{"compound": "CsCl-type PrCd", "system": "(111) surface, outermost layer a half layer of Cd, subsurface Pr", "method": "r²SCAN", "mean tensile surface stress (τ_11 + τ_22)/2 [N/m]": 0.9}
{"compound": "CaPtSi", "space_group": "P213", "system": "(110) surface, ending in half a plane of Ca over CaPtSi", "method": "r²SCAN", "mean tensile surface stress (τ_11 + τ_22)/2 [N/m]": 0.4}
{"compound": "EuRh2P2", "space_group": "I4/mmm, tetragonal", "system": "(101) surface, outermost layer P, subsurface Rh", "method": "r²SCAN", "mean tensile surface stress (τ_11 + τ_22)/2 [N/m]": -0.5}
{"compound": "SrCu2SiS4", "space_group": "I-42m", "system": "(100) surface, ending in 2 S over SrCu2Si", "method": "r²SCAN", "mean tensile surface stress (τ_11 + τ_22)/2 [N/m]": 1.8}
{"compound": "ErGa", "space_group": "Cmcm, orthorhombic", "system": "(110) surface, outermost layer Er, subsurface Ga", "method": "r²SCAN", "mean tensile surface stress (τ_11 + τ_22)/2 [N/m]": 0.0}
{"compound": "CaV4O10", "space_group": "Aem2, orthorhombic", "system": "(100) surface, outermost layer a half layer of O, subsurface VO", "method": "r²SCAN", "mean tensile surface stress (τ_11 + τ_22)/2 [N/m]": 0.3}
{"compound": "Ba4HfO6", "space_group": "R-3c, rhombohedral", "system": "(01-12) surface, outermost layer a half layer of Ba, subsurface O", "method": "r²SCAN", "mean tensile surface stress (τ_11 + τ_22)/2 [N/m]": 0.5}
{"compound": "LaAuZn3", "space_group": "Cmcm, orthorhombic", "system": "(101) surface, outermost layer Zn, subsurface LaAuZn", "method": "r²SCAN", "mean tensile surface stress (τ_11 + τ_22)/2 [N/m]": 0.3}